Task: estimate the MACE-MPA-0 (machine-learned potential) result for Ti3Co2Ag [P4/mmm, #123].
Answer: volume 14.6 Å³ per atom